First-principles data

With HSE06 on r2SCAN+rVV10 geometries, we obtain for a free-standing HfO2 slab (parent phase: polar orthorhombic Pca21, orientation: (010), cation layers: 5) (polar axis [001], no adsorbates) (remark: not checked against measurements; it may have no barrier to the lower form; only metastable; the k-mesh can miss a band edge) a depth of the bulk conduction band minimum below the higher of the two surface vacuum levels of 2.41 eV and an electron affinity from the bulk CBM at the surface with the lower vacuum level of 2.34 eV.
Calculations on a free-standing (101) film of 4 cation layers cut from tetragonal (P42/nmc) ZrO2 (indexed on a 3.6 × 3.6 × 5.2 Å cell, bare) with HSE06 on r2SCAN+rVV10 geometries (remark: not checked against measurements; the k-mesh can miss a band edge) yield an electron affinity (EA) based on the bulk conduction band edge, averaged over the top and bottom surfaces of 2.57 eV.
Calculations on a free-standing (110) film of 4 cation layers cut from tetragonal (P42/nmc) Hf0.5Zr0.5O2 (indexed on a 3.6 × 3.6 × 5.2 Å cell, Hf and Zr in alternate planes, with 2 H2O taken up on each face per 26 Å² cell) with one-shot HSE06 on r2SCAN+rVV10 orbitals and geometries (remark: not checked against measurements; sensitive to the arrangement of H; the k-mesh can miss a band edge) yield an electron affinity (EA) based on the bulk conduction band edge, averaged over the top and bottom surfaces of 0.59 eV.